formula & symmetry & case & theory & average isomer shift relative to Ru metal [mm/s] \\
\hline
Ba$_{8}$Ru$_{3}$N$_{8}$ & C2/m & Ru-99 Moessbauer spectrometry & DFT-r2SCAN & 0.36 \\
Nb$_{5}$NiRu$_{6}$ & Immm & Ru-99 Moessbauer spectrometry & DFT-r2SCAN & -0.02 \\
Zr$_{4}$Ru$_{7}$As$_{6}$ & Im$\bar{3}$m & Ru-99 Moessbauer spectrometry & DFT-r2SCAN & -0.46 \\
Zr$_{5}$TaRu$_{6}$ & Immm & Ru-99 Moessbauer spectrometry & DFT-r2SCAN & -0.05 \\
La$_{6}$Ru$_{3}$Au & P2$_{1}$/m & Ru-99 Moessbauer spectrometry & DFT-r2SCAN & 0.31 \\
La$_{2}$Ru$_{3}$Ga$_{5}$ & Ibam & Ru-99 Moessbauer spectrometry & DFT-r2SCAN & -0.38 \\
CoRu$_{2}$Ir$_{3}$ & P2$_{1}$/m & Ru-99 Moessbauer spectrometry & DFT-r2SCAN & -0.09 \\
HfTa$_{4}$Ru$_{5}$ & P4/mmm & Ru-99 Moessbauer spectrometry & DFT-r2SCAN & 0.00 \\
Ru$_{2}$Sb$_{3}$As & Pm & Ru-99 Moessbauer spectrometry & DFT-r2SCAN & -0.53 \\
Ru$_{5}$CuSi$_{4}$ & P4/mmm & Ru-99 Moessbauer spectrometry & DFT-r2SCAN & -0.42 \\
La12Ru3In2 & I4/mmm & 99Ru Mössbauer spectrum & DFT-r2SCAN & 0.13 \\
Hf$_{3}$Ru$_{4}$Ge & Pmmm & Ru-99 Moessbauer spectrometry & DFT-r2SCAN & -0.29 \\